Calculated properties

- the reaction CF2O* → CFO* + F* on Ir(211): harmonic transition-state theory on rev-vdW-DF2 (remark: this method missed its lab check on barriers) log10 of the forward rate coefficient in s⁻¹ at 200 °C 9.6, log10 of the forward rate coefficient in s⁻¹ at 300 °C 10.2, log10 of the forward rate coefficient in s⁻¹ at 400 °C 10.6, log10(k_rev/s⁻¹) at 300 °C, per site at unit coverages 0.1, log10 γ at 300 °C, γ = reaction probability per gas-surface collision 0.0
- reaction Rh(EtCp)(cod)* → Rh(cyclo[C(CHCH3)CHCHCHCH])(cod)* + H* on Rh(111), cod: 1,5-cyclooctadiene: harmonic transition-state theory on RPBE//rev-vdW-DF2 (remark: the reactant is unbound in this method, so this means little) log10 of the forward rate coefficient in s⁻¹ at 200 °C 6.6, log10 of the forward rate coefficient in s⁻¹ at 300 °C 7.6, log10 of the forward rate coefficient in s⁻¹ at 400 °C 8.4
- reaction AlH(CH3)2* + RuCl4* → AlH(CH3)2Cl* + RuCl3* on the Al-terminated RuAl(100) surface: harmonic transition-state theory on RPBE//rev-vdW-DF2 lg(kf/s⁻¹) at 200 °C, site-normalised, unit coverages 5.1, lg(kf/s⁻¹) at 300 °C, site-normalised, unit coverages 6.4, lg(kf/s⁻¹) at 400 °C, site-normalised, unit coverages 7.3
- the reaction Mo((CH3)3CN)2(N(CH3)2)2* → Mo((CH3)3CN)2(CH3NCH2)(N(CH3)2)* + H* on Mo(110) precovered with 3.4 C2H5 per nm², 1.75 nm² cell: harmonic transition-state theory on optB88-vdW//rev-vdW-DF2 (remark: the same calculation in rev-vdW-DF2 missed its lab check on clean surfaces' barriers; the layer rearranges into a higher form than its reference, and a lower one may exist; may be too fast, as any rise to the separated fragments isn't counted) log10 of the forward rate coefficient in s⁻¹ at 200 °C 8.6, log10 of the forward rate coefficient in s⁻¹ at 300 °C 9.4, log10 of the forward rate coefficient in s⁻¹ at 400 °C 10.0, log10 of the reactive uptake coefficient at 300 °C, excluding site blocking by the layer 0.0
- the reaction CH3CCHC(CH3)O* → CH3CCHCCH3* + O* on Al/Ir-terminated IrAl(110): harmonic transition-state theory on rev-vdW-DF2 (remark: this method missed its lab check on barriers) log10 of the forward rate coefficient in s⁻¹ at 200 °C 7.9, log10 of the forward rate coefficient in s⁻¹ at 300 °C 8.7, log10 of the forward rate coefficient in s⁻¹ at 400 °C 9.3, log10(k_rev/s⁻¹) at 300 °C, per site at unit coverages 3.4
- CH3CH(CH2)OH* → CH3C(CH2)OH* + H* on Ru(0001): harmonic transition-state theory on RPBE//rev-vdW-DF2 log10 of the forward rate coefficient in s⁻¹ at 200 °C 7.9, log10 of the forward rate coefficient in s⁻¹ at 300 °C 8.7, log10 of the forward rate coefficient in s⁻¹ at 400 °C 9.3, log10(k_rev/s⁻¹) at 300 °C, per site at unit coverages 6.1
- reaction CoH(tmeda)Cl* + H* → Co(tmeda)Cl* + H2* on Al/Co-terminated CoAl(110), tmeda: tetramethylethylenediamine: harmonic transition-state theory on r2SCAN+rVV10//rev-vdW-DF2 (remark: the same calculation in rev-vdW-DF2 missed its lab check on barriers; the energy of spin polarization is rev-vdW-DF2's; the program warned about an electronic state; may be too high, as its change with spin is borrowed; the slab's lower magnetic state isn't used) lg(kf/s⁻¹) at 200 °C, site-normalised, unit coverages -7.9, lg(kf/s⁻¹) at 300 °C, site-normalised, unit coverages -4.1, lg(kf/s⁻¹) at 400 °C, site-normalised, unit coverages -1.4
- decomposition of chemisorbed or physisorbed CH2C(NH)NH2 to surface-bound CH2C(N)NH2 and H on Ni/Si-terminated NiSi(111): harmonic transition-state theory on optB88-vdW//rev-vdW-DF2 (remark: the same calculation in rev-vdW-DF2 missed its lab check on barriers) log10 of the forward rate coefficient in s⁻¹ at 200 °C 3.2, log10 of the forward rate coefficient in s⁻¹ at 300 °C 5.0, log10 of the forward rate coefficient in s⁻¹ at 400 °C 6.2, log10(k_rev/s⁻¹) at 300 °C, per site at unit coverages -0.5
- reaction TiCpCl3* + Si* → TiCpCl2* + SiCl* on Si-terminated C49-TiSi2(021) (axes a < c < b): harmonic transition-state theory on rev-vdW-DF2 (remark: this method missed its lab check on barriers; a lower path, on which other bonds change too, may exist; the barrier may be too low, as DFT didn't follow the whole path) lg(kf/s⁻¹) at 200 °C, site-normalised, unit coverages 7.9, lg(kf/s⁻¹) at 300 °C, site-normalised, unit coverages 8.6, lg(kf/s⁻¹) at 400 °C, site-normalised, unit coverages 9.0
- the reaction SiF2I* → SiF2* + I* on Si-terminated tetragonal WSi2(112): harmonic transition-state theory on r2SCAN+rVV10//rev-vdW-DF2 (remark: the same calculation in rev-vdW-DF2 missed its lab check on barriers; the saddle has no imaginary mode on a rigid slab; the surface itself rearranges) log10 of the forward rate coefficient in s⁻¹ at 200 °C 12.1, log10 of the forward rate coefficient in s⁻¹ at 300 °C 12.1, log10 of the forward rate coefficient in s⁻¹ at 400 °C 12.1, log10(k_rev/s⁻¹) at 300 °C, per site at unit coverages 8.0
- reaction TiBr4* + Al* → TiBr3* + AlBr* on Al-terminated γ-TiAl(110): harmonic transition-state theory on rev-vdW-DF2 (remark: this method missed its lab check on barriers) lg(kf/s⁻¹) at 200 °C, site-normalised, unit coverages 11.6, lg(kf/s⁻¹) at 300 °C, site-normalised, unit coverages 11.8, lg(kf/s⁻¹) at 400 °C, site-normalised, unit coverages 11.9, log10(k_rev/s⁻¹) at 300 °C, per site at unit coverages 6.6
- MoI4(a) + Si(a) → MoI3(a) + SiI(a) on Mo3Si(110) (Si-terminated): harmonic transition-state theory on RPBE//rev-vdW-DF2 (remark: only an estimate, as no saddle converged) lg(kf/s⁻¹) at 200 °C, site-normalised, unit coverages 7.9, lg(kf/s⁻¹) at 300 °C, site-normalised, unit coverages 8.7, lg(kf/s⁻¹) at 400 °C, site-normalised, unit coverages 9.3, log10(k_rev/s⁻¹) at 300 °C, per site at unit coverages 2.7
- the reaction CHNH2* → NH2* + CH* on Si-terminated PtSi(011) (axes b < a < c): harmonic transition-state theory on rev-vdW-DF2 (remark: this method missed its lab check on barriers) log10 of the forward rate coefficient in s⁻¹ at 200 °C 0.2, log10 of the forward rate coefficient in s⁻¹ at 300 °C 2.3, log10 of the forward rate coefficient in s⁻¹ at 400 °C 3.8
- SiCl2* dissociation to SiCl* + Cl* on Ni-terminated δ-Ni2Si(100) (cell axes ordered b < a < c): harmonic transition-state theory on optB88-vdW//rev-vdW-DF2 (remark: the same calculation in rev-vdW-DF2 missed its lab check on barriers) log10 of the forward rate coefficient in s⁻¹ at 200 °C 11.8, log10 of the forward rate coefficient in s⁻¹ at 300 °C 11.9, log10 of the forward rate coefficient in s⁻¹ at 400 °C 12.0, log10(k_rev/s⁻¹) at 300 °C, per site at unit coverages 10.2, log10 γ at 300 °C, γ = reaction probability per gas-surface collision 0.0
- the reaction Mo((CH3)3CN)2(N(CH3)2)2(NH)* + H* → Mo((CH3)3CN)2(N(CH3)2)(NH)* + HN(CH3)2* on Mo/N-terminated β-Mo2N(001): harmonic transition-state theory on r2SCAN+rVV10//rev-vdW-DF2 (remark: the same calculation in rev-vdW-DF2 missed its lab check on barriers) lg(kf/s⁻¹) at 200 °C, site-normalised, unit coverages -6.4, lg(kf/s⁻¹) at 300 °C, site-normalised, unit coverages -2.9, lg(kf/s⁻¹) at 400 °C, site-normalised, unit coverages -0.4
- Ta(HCl)(NH)Cl* dissociation into Ta(NH)Cl* + HCl* on the nitrogen-terminated (10-11) surface of ε-TaN: harmonic transition-state theory on rev-vdW-DF2 (remark: this method missed its lab check on barriers; only an estimate, as no saddle converged; a reactant or product has no intact minimum) log10 of the forward rate coefficient in s⁻¹ at 200 °C 9.0, log10 of the forward rate coefficient in s⁻¹ at 300 °C 9.7, log10 of the forward rate coefficient in s⁻¹ at 400 °C 10.2